Calculated properties

CrS2 in R-3m, No. 166
functional: r²SCAN+rVV10
magnetisation: 0.51 T
spin polarisation at Fermi level: 70 %

Zr3Fe2Zn3 in P-62m, No. 189
functional: r²SCAN
magnetisation: 0.27 T
spin polarisation at Fermi level: 19 %

RbCoTc2O8 in P-3
functional: r²SCAN+U
magnetisation: 0.12 T
spin polarisation at Fermi level: -100 %

Rb2CaNp3O12 in C2/m
functional: r²SCAN
magnetisation: 0.035 T
spin polarisation at Fermi level: 100 %

CaEuCl4 in Cmmm, No. 65
functional: r²SCAN+rVV10
magnetisation: 0.45 T

Na6NiF8 in Fm-3m, No. 225
functional: r²SCAN+U
magnetisation: 0.12 T

SrNi3(CO3)4 in R32, No. 155
functional: r²SCAN+U
magnetisation: 0.11 T

SrIrPt in Imma
functional: r²SCAN
magnetisation: 0.027 T
spin polarisation at Fermi level: -1 %

CsEuS2 in P63/mmc
functional: r²SCAN+rVV10
magnetisation: 0.58 T
spin polarisation at Fermi level: 100 %

HfMnPt2 in P4/mmm, No. 123
functional: r²SCAN
magnetisation: 0.74 T
spin polarisation at Fermi level: -47 %

TaVNi in Imma, No. 74
functional: r²SCAN
magnetisation: 0.23 T
spin polarisation at Fermi level: -7 %

Rh2IrO6 in P42/mnm, No. 136
functional: r²SCAN
magnetisation: 0.061 T
spin polarisation at Fermi level: 38 %

MnFeZn2 in P4mm, No. 99
functional: r²SCAN
magnetisation: 1.37 T
spin polarisation at Fermi level: -19 %

VAlB in Cmcm, No. 63
functional: r²SCAN
magnetisation: 0.085 T
spin polarisation at Fermi level: -30 %

Sc2Mn17C2 in C2/m
functional: r²SCAN
magnetisation: 0.39 T
spin polarisation at Fermi level: 21 %

NbVCo2 in P4/mmm
functional: r²SCAN
magnetisation: 0.84 T
spin polarisation at Fermi level: 45 %

K2PuCl5 in Pnma, No. 62
functional: r²SCAN+rVV10
magnetisation: 0.27 T

Ba2Pt3RhO12 in R-3m
functional: r²SCAN
magnetisation: 0.24 T
spin polarisation at Fermi level: -100 %

KEuFeO3 in Cmcm, No. 63
functional: r²SCAN+U
magnetisation: 0.22 T
spin polarisation at Fermi level: 100 %

PtInF6 in C2/m, No. 12
functional: r²SCAN+rVV10
magnetisation: 0.11 T

CeBiO2Cl2 in P4mm
functional: r²SCAN+U
magnetisation: 0.10 T

Ca12Ni6In in Im-3, No. 204
functional: r²SCAN
magnetisation: 0.056 T
spin polarisation at Fermi level: -26 %

Mg2CrO4 in C2/c, No. 15
functional: r²SCAN+U
magnetisation: 0.32 T

Ca6PN2 in C2/m, No. 12
functional: r²SCAN
magnetisation: 0.053 T
spin polarisation at Fermi level: 26 %